Computed values

Crystal  Space group  System  Theory  Remark  Result  measured
Au$_3$CuSn$_4$  C2/m, No. 12  -  PET-OMAD-S (machine-learned potential)  without LO-TO splitting  highest zone-center phonon frequency 204 cm-1  -
VO$_2$(B)  -  (001) surface, 18.5 Å slab  r2SCAN+D3(BJ)-ATM  -  net magnetic moment 0.33 μB/atom  -
rock salt TiC(110) slab  Fm$\bar{3}$m, No. 225  6.1 Å slab  vdW-DF  doubtful: it includes the strain energy of another functional's geometry  surface energy 3.50 J/m2  TiC (Fm-3m): mean surface energy = 1.19 J/m² (polycrystal)
Al$_5$P$_2$As$_3$(100) slab  I$\bar{4}$m2, No. 119  5.9 Å slab  WC  -  electron affinity 5.08 eV  -
FeCoNi  I4mm, No. 107  -  LDA  -  density of states within about 0.2 eV of the Fermi level 1.221 states/eV per atom; mean Fermi velocity 2.469 10⁵ m/s; spin polarisation near the Fermi level -66.87 %; largest spin moment on one atom 2.481 μB  -
Tl$_3$SbS$_3$  R3m, No. 160  neutral point defect S$_{\mathrm{Sb}}$, vs. pure elements, 28 atoms/cell  AM05  doubtful: it includes the strain energy of another functional's geometry  formation energy 1.59 eV  -
ilmenite-type ZnSnO$_3$  -  -  GGA-PBEsol  -  volume 11.5 Å³/atom  -
CrSi2-type NbGe$_2$(0001) slab  -  9.1 Å slab  GGA-PBE  -  work function 4.22 eV  -
ZrPtGe(110) slab  F$\bar{4}$3m, No. 216  10.8 Å slab  HSE  -  calculated band gap 0.44 eV  -
HfZrO$_4$(001) slab  P2$_1$/c, No. 14  10.7 Å slab  HSE03  -  ionization energy 7.45 eV  -
fcc Ti  -  neutral point defect Ti$_{\mathrm{i}}$, 27 atoms/cell  revPBE  -  density of states within about 0.4 eV of the Fermi level 1.569 states/eV per atom  -
TiSSe  P6$_3$mc, No. 186  sheet, 4-layer  PBE+D3(BJ)  -  density of states within about 0.2 eV of the Fermi level 0.255 states/eV per atom  -